{"formula": "gaseous VH2⁺", "case": "rearranged, cation of: vanadium dihydride", "xc": "ωB97M-V//ωB97X-D3(BJ)", "ground-state spin multiplicity": 5}
{"formula": "free-standing (101) slab of polar orthorhombic (Pca21) ZrO2 with 8 cation layers", "case": "polar axis along c, 3 O per surface replaced by 2 F each, per 37 Å² cell", "xc": "LDA on r²SCAN+rVV10 geometries", "remark": "not checked against measurements", "energy of the crystal that it was cut from relative to the bulk monoclinic (P21/c) phase [meV per cation]": 40.1}